{"compound": "SrRh6As4", "space_group": "P-6m2, no. 187", "method": "DFT (r2SCAN)", "bulk modulus [GPa]": 179}
{"compound": "Mn2Pd5Au5", "space_group": "C2/m, no. 12", "system": "(10-1) facet", "method": "DFT (r2SCAN)", "work function [eV]": 4.66}
{"compound": "La5Ni6", "space_group": "Cmmm", "method": "DFT (r2SCAN)", "phonon-limited resistivity at 300 K along the best direction in r2SCAN [μΩ cm]": 64.09}
{"compound": "Zr3Ag4Zn2", "space_group": "Cccm, no. 66", "method": "DFT (r2SCAN)", "energy of formation [eV/atom]": -0.16}
{"compound": "CuZn2F5", "space_group": "Cmcm", "method": "r²SCAN0", "energy of formation [eV/atom]": -2.31}
{"compound": "Zn3Al2S6", "space_group": "R3, no. 146", "method": "hybrid DFT (HSE06)", "calculated least direct gap [eV]": 3.77}
{"compound": "ordered Ba0.875Sr0.125TiO3", "space_group": "I4mm, no. 107", "system": "(110) facet", "method": "DFT (r2SCAN)", "surface energy [J/m2]": 1.33}
{"compound": "Rh2InTe", "space_group": "P2_1/c, no. 14", "method": "DFT (r2SCAN)", "spin polarisation of the current, negative for the minority spin [%]": 0.00, "lowest plasma frequency of any direction [eV]": 1.94, "highest plasma frequency of any direction [eV]": 3.28, "resistivity times mean free path [10⁻¹⁶ Ω m²]": 33.4, "resistivity times mean free path, along the best axis [10⁻¹⁶ Ω m²]": 21.3, "resistivity times mean free path, along the worst axis [10⁻¹⁶ Ω m²]": 57.8}
{"compound": "CoPt3Bi8", "space_group": "P2/m", "system": "(001) surface, no spin", "method": "r²SCAN+rVV10", "work function [eV]": 4.09}
{"compound": "α2-trititanium aluminide", "method": "PBEsol with the coupling to phonons", "Sommerfeld coefficient γ [mJ/(mol K²)]": 5.45}
{"compound": "aluminium tantalate (AlTaO4)", "space_group": "C2/m, no. 12", "method": "AMSET without the carriers' screening of phonons (r²SCAN's bands fitted to HSE06's, with spin-orbit coupling)", "mobility of holes at 600 K by AMSET [cm²/(V s)]": 1, "peak power factor with holes at 600 K by AMSET [μW/(cm K²)]": 2.8, "Seebeck coefficient with 10¹⁹ holes per cm³ at 600 K by AMSET [μV/K]": 550, "peak figure of merit with holes at 600 K for an assumed lattice": 0.16, "mobility of holes at 600 K by AMSET along the second-best axis [cm²/(V s)]": 1, "rate at which polar phonons scatter holes in the pure crystal at 600 K [per ps]": 350.3}
{"compound": "monoclinic lanthanum tantalate", "method": "DFT (r2SCAN)", "density [g/cm³]": 7.78, "energy above competing phases [meV/atom]": -54, "cohesive energy [eV/atom]": 7.40}